Simulation summary

Formula, Functional, V-S bond distance to the departing ligand in the reactant complex [Å], Σ(Wiberg-Mayer bond orders) to the leaving ligand, Relaxed force constant of the dissociating bond [N/m], Total Bader charge of the departing ligand in the reactant complex [e], ΔE_elec for dissociation into unrelaxed fragments [kJ/mol]
gas-phase reaction V(SMe)4 → V(SMe)3 + SMe, PBE0-D3(BJ), 2.202, 1.07, 212, -0.40, 285
gas-phase reaction VCl3(SH) → VCl3 + SH, PBE0-D3(BJ), 2.183, 1.22, 234, -0.30, 250